DFT (r2SCAN) gives Al2PSb [R-3m] a V/N of 19.6 Å^3/atom.